| formula | symmetry | system | functional | theoretical E_gap [eV] |
|---|---|---|---|---|
| LaBi2Sb2 | Cmcm, no. 63 | - | GGA-PBEsol | 0.0 |
| Si4CSn2Ge | Cm, no. 8 | - | HISS | 0.0 |
| Ru3Ga2Al | Cmmm | (010) surface, 12.7 Å film | r²SCAN | 0.0 |
| Hf3Nb2C3N2 | - | (110) surface slab, with a thickness of about 9 Å, orientation given in the ordered crystal's own axes | GGA-PBEsol | 0.0 |
| Fe3C-type Pt3Si (100) | - | 11.0 Å thick film | GGA-PBEsol | 0.0 |
| ordered AgIn0.5Ga0.5SeTe | C2, no. 5 | - | HSEsol | 1.0 |
| AlIn2B3P3Sb3 | P31m | - | r²SCAN | 0.7 |
| B5As3Sb2 (100) | C2, no. 5 | 11.7 Å thick film | HSE | 0.7 |
| NbV2Mo (110) | P4/mmm, no. 123 | 4.3 Å thick film | HSE | 0.0 |
| Rb2NaRhF6 | Fm-3m, no. 225 | - | HSE | 4.5 |
| IrPtSn4 | P4/mmm | - | HSE | 0.0 |
| MgTaGe | P4/nmm | (001) surface, 14.0 Å film | HSE12s | 0.0 |
| ordered In0.8Ga0.2As0.6Sb0.4 (010) | Cm, no. 8 | 4.4 Å thick film | HSE | 1.9 |
| NdCuAl3 | I4mm, no. 107 | - | BEEF-vdW | 0.0 |
| Ba2Cu2SO3 | Fmmm | - | HSE12s | 0.0 |
| Sr2Mg6Zn3 | P-62m | (10-10) surface, 22.1 Å film | HSE12s | 0.0 |